DFT results

At the r2SCAN+rVV10 level, Se-for-anion substituted Pca21 HfO2, 3.12% of the anion sites (Hf32O62Se2 cell at zero stress, coherent polarization reversal in which polar layers become spacers and vice versa) (remark: this method missed its lab check; real films switch at far lower fields) shows an intrinsic coercive field for forward switching, from the steepest slope of the energy path of 16.8 MV/cm and a homogeneous-switching coercive field from the path's steepest slope, backward of 12.1 MV/cm. At the PBEsol ΔSCF on r2SCAN+rVV10 geometries level, a surface N atom (bonded to 3 Ga, and to Ta of the adsorbate; 0.1 Å above the adsorbate-free surface's top heavy atom; one of 2 alike) beside intact adsorbed TaCl5 on bare GaN(10-10) (coverage 1.01 per nm²) (remark: its lab check passed, but had no case like this; partly dissociated, with a bond stretched by over 18%) shows a N 1s BE (vs. E_vac of the adsorbate-free surface, one-point calibration to experiment) of 402.29 eV and a XPS chemical shift of N 1s from the substrate component of 0.21 eV.